crystal	system	functional	remark	QTAIM charge of the Hf atom [e]	net Bader charge of all ligands [e]	outward shift of the Hf atom [angstrom]	shortest Hf–surface bond length [angstrom]	residual coordination number of the Hf atom to the surface
clean a-HfO2	top Hf atom (originally bonded to 5 O) carrying 4 HCOO (the surface has 4 H on its O atoms), simulation cell with a 1.19 nm² cross-section parallel to the surface	r2SCAN+rVV10	a state may be metastable; one patch of a glass that a learned potential made	2.77	-2.99	2.09	1.96	2